{"formula": "Mo₂C", "sg": "Pbcn, No. 60", "case": "oxygen interstitial defect (Oᵢ), a further low-energy site, O surrounded by 6 Mo and 2 C, offset 2.04 Å from the closest undisplaced Mo position", "xc": "r2SCAN", "remark": "not checked against measurements; the lowest interstitial has a host atom off its site, which may take a high barrier to reach", "energy relative to r2SCAN's most stable site (O next to 4 Mo, host C displaced off the lattice sites), without zero-point energy [eV]": 0.13}
{"formula": "NbC", "sg": "Fm3̄m, No. 225", "case": "fluorine interstitial defect (Fᵢ), other low-energy position, F in place of a host C pushed off-site, F neighbors Nb ×6 and C ×4, F offset 0.42 Å from the nearest regular C lattice site", "xc": "r2SCAN", "remark": "not checked against measurements", "energy above the r2SCAN ground-state configuration (F coordinated by 6 Nb and 4 C, host C displaced from its lattice position, ZPE not included) [eV]": 0.07}
{"formula": "NiSi", "sg": "Pnma", "case": "interstitial I, another low site, I takes a site of Si and pushes that atom out, I next to 5 Ni and 4 Si, one Si atom moved from its own site to a site of Ni, host Ni displaced off the lattice sites, 0.26 Å from the nearest ideal Si site", "xc": "PBEsol on rescaled r2SCAN geometries", "remark": "not checked against measurements; the lowest interstitial has a host atom off its site, which may take a high barrier to reach; the small cell strains the interstitial, raising its energy", "relative energy above the r2SCAN lowest-energy site, where I has 5 Ni and 3 Si nearest neighbors, one Si_Ni antisite and host Ni off its lattice sites, no ZPE [eV]": 0.14}